CsSrFe4As4 (C2/m) | rSCAN | density of states within about 0.2 eV of the Fermi level: 0.588 states/eV per atom | spin polarisation near the Fermi level: 3.42 % | largest spin moment on one atom: 2.307 μB
TaCoCuAl (P4mm) | DFT (PBEsol) | density of states within about 0.2 eV of the Fermi level: 0.655 states/eV per atom | mean Fermi velocity: 3.495 10⁵ m/s
PtFeCo3Ni3 (P4mm), -0.5% biaxial strain parallel to (001) | DFT (PBE) | density of states within about 0.2 eV of the Fermi level: 1.143 states/eV per atom | spin polarisation near the Fermi level: -65.70 % | largest spin moment on one atom: 2.726 μB | energy relative to the unstrained cell: 0.602 meV/atom | mean in-plane stress, positive in tension: -1.318 GPa
HfNb2N3 (I4/mmm) | DFT (r2SCAN) | density of states within about 0.2 eV of the Fermi level: 0.276 states/eV per atom
Co3Ni4Cu (P2/m) | revTPSS | density of states within about 0.2 eV of the Fermi level: 1.176 states/eV per atom | spin polarisation near the Fermi level: -72.76 % | largest spin moment on one atom: 1.773 μB
rhombohedral BaBiO3 (R-3) | DFT (LDA) | density of states within about 0.2 eV of the Fermi level: 0.073 states/eV per atom
FeCo2Ni (P4/mmm) | DFT (PBEsol) | density of states within about 0.2 eV of the Fermi level: 0.912 states/eV per atom | mean Fermi velocity: 3.028 10⁵ m/s | spin polarisation near the Fermi level: -58.39 % | largest spin moment on one atom: 2.583 μB
AlB3As4 (Imm2) | DFT (LDA) (remark: doubtful) | density of states within about 0.2 eV of the Fermi level: 0.056 states/eV per atom
modderite (CoAs), +1.5% biaxial strain parallel to (001) | DFT (PBE) | density of states within about 0.2 eV of the Fermi level: 0.622 states/eV per atom | spin polarisation near the Fermi level: 5.95 % | largest spin moment on one atom: 0.195 μB | energy relative to the unstrained cell: 5.122 meV/atom | mean in-plane stress, positive in tension: 3.837 GPa
RuCu3 (P4/mmm) | DFT (PBEsol) | density of states within about 0.2 eV of the Fermi level: 0.799 states/eV per atom | mean Fermi velocity: 4.259 10⁵ m/s
Sn2GeSi2 (Imm2) | DFT (PBEsol) | density of states within about 0.2 eV of the Fermi level: 0.085 states/eV per atom
TiN, uniaxial strain ε = +0.75% along [110] | WC | density of states within about 0.2 eV of the Fermi level: 0.407 states/eV per atom | mean Fermi velocity: 7.249 10⁵ m/s
CoPtGeSi (P21), uniaxial strain ε = -2.4% along [100] | DFT (PBE) | density of states within about 0.2 eV of the Fermi level: 0.529 states/eV per atom | energy relative to the unstrained cell: 2.492 meV/atom | uniaxial stress, positive in tension: -2.320 GPa
TiMoS3Te (P3m1), on the lattice of ZrMoS3Te | PBE+D3(BJ) | density of states within about 0.2 eV of the Fermi level: 0.533 states/eV per atom
SrRu2As2 (I4/mmm), -3% uniaxial strain along [100], other dimensions held | DFT (LDA) | density of states within about 0.2 eV of the Fermi level: 0.349 states/eV per atom | energy relative to the unstrained cell: 11.72 meV/atom | uniaxial stress, positive in tension: -6.481 GPa
Co2PtNi (Cmmm) | DFT (LDA) | density of states within about 0.2 eV of the Fermi level: 1.246 states/eV per atom | mean Fermi velocity: 2.930 10⁵ m/s | spin polarisation near the Fermi level: -70.38 % | largest spin moment on one atom: 1.673 μB